Sr2Pt8Sb5P7 in P1 by GGA-PBEsol -> alloy formation enthalpy from the C2/c parent compounds SrPt4Sb6 and SrPt4P6 67.72 meV per atom
Ru2CoNi2Al5 in P4mm, #99, neutral vacant Ni site (14-fold site), 40-atom supercell, referenced to the pure elements by PET-OMat-S (machine-learned potential) -> formation enthalpy 1.54 eV
MoI3 in Pmmn, #59, neutral Mo self-interstitial, calculated in a cell of 32 atoms by r2SCAN+rVV10 -> maximum atomic displacement in the host lattice 0.924 Å
Mg2LaAs2, film, in (10-11) orientation,, ~10 Å thick, indexed on the ordered crystal's axes by r2SCAN-L -> work function φ 4.37 eV
La2RuAlO6 in R-3, (11-20) surface, 11.1 Å film by r²SCAN -> electron affinity χ 3.98 eV
CrPt2Ni in P4/mmm, #123, W-for-Cr substitution, dopant: W, 25% by r2SCAN+rVV10 -> electronic DOS in a window of about ±0.4 eV centered on the Fermi energy 0.830 states/eV per atom, spin polarisation near the Fermi level 27.77 %, net magnetic moment of the simulation cell (spin only) 11.7 μ_B, maximum site-projected spin moment 3.244 μ_B
AgCuTl2Cl6 in I4/mmm, (100) surface, 13.7 Å film by LDA (remark: doubtful: it includes the strain energy of another functional's geometry) -> surface energy σ 0.33 J m⁻²
BaMgAgGe2 in I-4m2, #119 by HSE06 -> electronic DOS in a window of about ±0.4 eV centered on the Fermi energy 0.233 states/eV per atom
PtMn in P4/mmm by HSE06 -> electronic DOS in a window of about ±0.4 eV centered on the Fermi energy 0.282 states/eV per atom, maximum site-projected spin moment 4.260 μ_B [lab value: ordered moment 4.3 μB (for Mn, neutron diffraction)]
Ta6Mo3W2Co in Immm, #71 by PET-OMat-S (machine-learned potential) -> volume per atom 16.6 A^3/atom
BaPbTaNbO6 in I4/mmm by LDA (remark: doubtful: it includes the strain energy of another functional's geometry) -> formation enthalpy -2.94 eV per atom
GeSi5C2 in P3m1, #156, (11-20) facet, film thickness 6.7 Å by HSE06 (remark: doubtful: this k-mesh is coarse for a metal) -> IP 4.94 eV
Cu2GeS3 in Imm2, #44, Si-for-Cu substitution, dopant: Si, 10% by r²SCAN -> electronic DOS in a window of about ±0.4 eV centered on the Fermi energy 0.167 states/eV per atom
Mn2TiS4 in Cm, (010) surface, 4.8 Å film by GGA-PBEsol -> average nearest-neighbor distance 2.191 Å, height difference between the highest and lowest nuclei in the film 5.661 Å, minimum nearest-neighbour distance 2.145 Å
RuIrO4 in Cmmm, (010) surface, 12.6 Å film by r²SCAN -> electronic DOS in a window of about ±0.2 eV centered on the Fermi energy 0.548 states/eV per atom
Co4Pt2Cu in R-3m, #166, (11-20) facet, film thickness 5.2 Å by optB88-vdW (remark: doubtful: it includes the strain energy of another functional's geometry) -> surface energy σ 2.34 J m⁻²
Ga4NPAs2 in I-42m, #121 by PET-MAD-S 1.6 (machine-learned potential) -> formation enthalpy -0.36 eV per atom
Ta5Nb2Ni6 in R-3m, #166, (10-11) facet, film thickness 12.5 Å by r²SCAN -> work function φ 4.30 eV
In2Ga3Al3P8 in Pm, #6, Ti-for-Al substitution (site 2 of 3), 1 out of 6 by r2SCAN+rVV10 -> energy of substitution 0.77 eV
TaMoCo5Al in Amm2, #38 by r2SCAN+rVV10 -> volume per atom 11.8 A^3/atom
Pt4NiCu4 in I4/mmm, #139, (001) facet, film thickness 3.7 Å by LDA (remark: doubtful: it includes the strain energy of another functional's geometry) -> surface energy σ 2.63 J m⁻²
Mg4VO5 in I4/m, #87 by GGA-PBEsol (remark: not the ground state) -> net magnetic moment μ 0.30 Bohr magnetons per atom
Ba5Mg in P4/mmm, #123, (110) facet, film thickness 12.3 Å by HISS -> work function φ 2.37 eV
Na3SmBr6 in R-3, #148 by r²SCAN -> net magnetic moment μ 0.50 Bohr magnetons per atom